Simulation summary

At the r2SCAN level, an O atom (bonded to 3 In; to 3 In and 1 Zn without the defect; 2.67 Å from the defect) at an O vacancy holding two H (charge 0; as two H on metals; the missing O was bonded to 4 In; nearest metals In at 2.1 Å, In at 2.3 Å, In at 2.4 Å, In at 2.8 Å and Zn at 3.7 Å) in amorphous In-Zn oxide (In:Zn = 2:1) (remark: such values missed their lab check; a learned potential made the glass) shows a C_Q(¹⁷O) of 4.83 MHz and an electric field gradient asymmetry parameter of 0.44.

According to HSE06-D3(BJ)//r²SCAN+rVV10, the reaction Ga* + Hhfac(g) → Ga(hfac)* + H* (on O) at a top Ga atom (originally bonded to 3 O) on bare β-Ga2O3(010) (1.37 nm² cell) (remark: not checked against measurements; a state may be metastable; the surface is metastable, as it has a lower form) has a ligand-uptake reaction energy of -3.41 eV.

According to PBEsol, the band of the up-and-down vibration of H bonded to three Ru (one mode per cell) at the reacting site after the step MeOH → OMe* + H* (MeOH dissociates at a bond to H) on Ru(0001), with a quarter layer of O in hcp hollows (2×2) (1.0 nm² cell) (remark: not checked against measurements; the product may have lower forms) has an out-of-plane IR intensity per cell of 0.7 km/mol.

According to HSE06, wurtzite ZnS with Ca on 25% of the cation sites (stress-free, one quasi-random Zn36Ca12S48 cell, single domain) (remark: not checked against measurements) has an e33 piezoelectric coefficient of 0.87 C/m2, an e31 piezoelectric coefficient of -0.21 C/m2, an e15 piezoelectric coefficient of -0.17 C/m2 and a substrate-clamped piezoelectric coefficient (e31,f) of -0.72 C/m2.

At the PBEsol at r²SCAN's lattice level, As on C's site next to interstitial C in C (Fd-3m) (charge -1, Cs symmetry) (remark: the defect has a further local mode, which wasn't calculated) shows an interatomic distance d_C–C from the defect C, averaged over 3 adjacent C atoms of 1.365 Å.

According to LAK on r²SCAN geometries, an O atom (bonded to 2 In and 1 Zn; 2.98 Å from the defect) at interstitial H (charge +1; as a hydroxyl; nearest metals In at 2.5 Å, In at 2.6 Å, In at 2.7 Å, In at 2.8 Å and In at 3.2 Å) in amorphous oxide of In and Zn in the atomic ratio 5:1 (remark: such values missed their lab check; a learned potential made the glass) has a C_Q(¹⁷O) of 5.90 MHz.

At the PBEsol + Landauer transport level, the Σ3 (110) twist grain boundary in fcc Au (remark: the same calculation in r2SCAN missed its lab check) shows a resistance-area product of 0.314 fΩ m², a 1 − T̄ (T̄ = mean electron transmission probability) of 22.0 % and a ballistic Landauer conductance per unit area of 0.7017 ×10¹⁵ S/m².

At the HSE06 on r²SCAN+rVV10 geometries level, ZrO2 (Pca2₁) ((011) film at 0% biaxial strain, uniform polarization reversal with the polar and spacer layers swapping roles) (remark: not checked against measurements) shows a polarisation switching barrier of 42.2 meV per formula unit.